{"formula": "a Ge dangling bond (backed by two Si and one Ge) with added OH near the interface of SiO2 on relaxed Si0.5Ge0.5(001)", "case": "0.5 Å into the Si0.5Ge0.5 from interface 2", "xc": "HISS", "remark": "one site in one model; the site was built around H, so may be tight; a lower structure may be missing; not checked against measurements", "passivation energy relative to molecular O₂ and H₂, E_F at Si₀.₅Ge₀.₅ mid-gap, negative when exothermic [eV]": -3.40, "passivation reaction energy (negative if exothermic) from H₂O, releasing 1/2 H₂, Fermi level at mid-gap of Si₀.₅Ge₀.₅ [eV]": -0.64}